DFT results

compound	system	method	result
activated complex in the gas-phase protolytic reaction between RhCl3 and PH3 that yields Rh(PH2)Cl2 and HCl	triplet channel	ωB97X-D3(BJ)	H-Cl distance (forming bond) 1.54 Å; H-Cl Mayer bond order (forming bond) 0.49
reactant adduct in the vapor-phase protolysis step Sn(CH3O)3Cl + CH3OH → Sn(CH3O)4 + HCl	2S+1 = 1	ωB97X-D3(BJ)	H-Cl distance (bond that the reaction forms) 2.98 Å; H-Cl Mayer bond order (bond that the reaction forms) 0.00
the product complex of the gas-phase silylation RhCl3 + SiH2Cl2 → Rh(SiHCl2)Cl2 + HCl	singlet	ωB97X-D3(BJ)	H-Cl distance (bond that the reaction forms) 1.30 Å; H-Cl Mayer bond order (bond that the reaction forms) 0.90
reactant complex of the gas-phase protolysis Ti(N(CH3)2)2Cl2 + N2H4 → Ti(N(CH3)2)2(NH2NH)Cl + HCl	2S+1 = 1	ωB97X-D3(BJ)	H-Cl distance (bond that the reaction forms) 2.55 Å; H-Cl Mayer bond order (bond that the reaction forms) 0.05
ReCl5···SiHCl3 precursor complex on the gas-phase silylation pathway to Re(SiCl3)Cl4 + HCl	spin multiplicity 3	ωB97X-D3(BJ)	H-Cl distance (bond that the reaction forms) 3.06 Å; H-Cl Mayer bond order (bond that the reaction forms) 0.00
the reactant complex of the gas-phase protolysis RhCl(PF3)2 + HN(CH3)2 → Rh(N(CH3)2)(PF3)2 + HCl	singlet	ωB97X-D3(BJ)	H-Cl distance (bond that the reaction forms) 2.40 Å; H-Cl Mayer bond order (bond that the reaction forms) 0.06
the transition state of the gas-phase protolysis VOCl3 + HCOOH → VO(HCOO)Cl2 + HCl	singlet path	ωB97X-D3(BJ)	H-Cl distance (forming bond) 1.36 Å; H-Cl Mayer bond order (forming bond) 0.79
the reactant complex of the gas-phase protolysis Hf(OH)2Cl2 + H2O → Hf(OH)3Cl + HCl	singlet	ωB97X-D3(BJ)	H-Cl distance (bond that the reaction forms) 2.62 Å; H-Cl Mayer bond order (bond that the reaction forms) 0.03
post-reactive complex for SnCl2 + SiHCl3 → Sn(SiCl3)Cl + HCl (silylation, gas phase)	2S+1 = 1	ωB97X-D3(BJ)	H-Cl distance (bond that the reaction forms) 1.30 Å; H-Cl Mayer bond order (bond that the reaction forms) 0.90
activated complex in the gas-phase protolytic reaction between Ti(CH3O)2Cl2 and CH3OH that yields Ti(CH3O)3Cl and HCl	singlet reaction channel	ωB97X-D3(BJ)	H-Cl distance (forming bond) 1.53 Å; H-Cl Mayer bond order (forming bond) 0.56
activated complex in the gas-phase protolytic reaction between SnCl4 and PH3 that yields Sn(PH2)Cl3 and HCl	singlet reaction channel	ωB97X-D3(BJ)	H-Cl distance (forming bond) 1.66 Å; H-Cl Mayer bond order (forming bond) 0.37
the transition state of the gas-phase protolysis AlCl2F + HF → AlClF2 + HCl	singlet path	ωB97X-D3(BJ)	H-Cl distance (forming bond) 1.51 Å; H-Cl Mayer bond order (forming bond) 0.55